Calculated properties

r2SCAN+rVV10 run on Mn2IrAl [F-43m], Mn_Ir^0, 32-atom cell, from the pure elements finished: formation energy E_f = 2.3 eV
r2SCAN+D3(BJ) run on Bi5SbS4Te5 [Cm], sheet, 2 layers finished: electron effective mass = 0.15 mₑ
TASK run on CaSnO3 [R-3], Re substituting for Sn, 1 in 8 finished: cell spin magnetic moment = 3 μB, highest spin magnetic moment among all atomic sites = 2.698 μB
DFT-PBEsol run on Ta2Co3Au2(0001) surface [R-3m], 19.9 Å film (remark: doubtful: the cells may be in different spin or electronic states, so their differences needn't come from the stated change) finished: work function = 5.1 eV
DFT-r2SCAN run on BeZnGe2As4 [I-4] finished: ΔEf = -0.2 eV per atom
DFT-r2SCAN run on LaPd6Te2 [Cm], V_Pd^0 (next to 4 La and 8 Pd), 36-atom cell, from the pure elements finished: formation energy E_f = 1.2 eV
DFT-r2SCAN run on BaAuIn2Ge [I4mm], (100) surface, 7.0 Å film finished: N(E) within ~0.2 eV of EF = 0.431 states/eV per atom
N12 run on Fe4CoSi [P4/mmm] finished: N(E) within ~0.2 eV of EF = 0.745 states/eV per atom, spin polarization near the Fermi level = -42.64 %, highest spin magnetic moment among all atomic sites = 2.629 μB